Calculations on ordered Cd0.5Hg0.5S (P-4m2, tetragonal) (strained +4.5% in shear between [110] and [001]) with GGA-PBEsol yield an E_strain of 3.980 meV/atom and a τ_shear of 1.131 GPa. With GGA-PBEsol, we obtain for ordered Si0.5Ge0.5 (Cm, monoclinic) (-3% axial strain in the [100] direction) an E_strain of 8.414 meV/atom and a σ_uniaxial (tensile > 0) of -4.073 GPa. With GGA-PBE, we obtain for LaLuO3 (P3m1) (+1.5% biaxial strain in the (0001) plane) an E_strain of 4.501 meV/atom and an average in-plane stress (tensile positive) of 3.302 GPa. Calculations on ordered Hf0.5Zr0.5Si (Pmc2_1, orthorhombic) (strained +3.6% in shear between [001] and [010]) with PET-OMAD-S (machine-learned potential) yield an E_strain of 6.533 meV/atom and a τ_shear of 3.373 GPa. Calculations on PbCsBr2Cl (P4/mmm, tetragonal) (+2% (110) biaxial strain, out-of-plane dimension fixed) with GGA-PBE yield an E_strain of 4.155 meV/atom and an average in-plane stress (tensile positive) of 0.815 GPa. With GGA-PBE, we obtain for AgCaAs (P-62m, hexagonal) (biaxial ε∥ = -0.8%, (0001) plane) an E_strain of 1.056 meV/atom and an average in-plane stress (tensile positive) of -0.942 GPa. With PET-OMat-S (machine-learned potential), we obtain for Sn2CuPt (P-3m1, trigonal) (biaxial ε∥ = +1%, (0001) plane) an E_strain of 1.753 meV/atom and an average in-plane stress (tensile positive) of 1.411 GPa. Calculations on InGaPAs (P-4m2) (-3.6% biaxial strain in the (110) plane, other dimensions held) with GGA-PBEsol yield an E_strain of 33.11 meV/atom and an average in-plane stress (tensile positive) of -6.543 GPa. Calculations on ordered Ti0.5Zr0.5S2 (P-3m1, trigonal) (biaxial ε∥ = -2.4%, (0001) plane) with CHGNet 0.3.0+D3(BJ) (machine-learned potential) yield an E_strain of 7.320 meV/atom and an average in-plane stress (tensile positive) of -2.804 GPa. Calculations on TaNbP2 (Pmm2) (+5.4% shear strain between [001] and [010]) with SevenNet-0 (machine-learned potential) yield an E_strain of 14.38 meV/atom and a τ_shear of 5.295 GPa. Calculations on InLiO2 (I4_1/amd, tetragonal) (+2% axial strain in the [001] direction) with GGA-PBE yield an E_strain of 0.762 meV/atom and a σ_uniaxial (tensile > 0) of 1.032 GPa. With SevenNet-l3i5 (machine-learned potential), we obtain for Co6TiSiGe5 (P6mm) (-0.75% uniaxial strain along [0001]) an E_strain of 0.670 meV/atom and a σ_uniaxial (tensile > 0) of -2.249 GPa.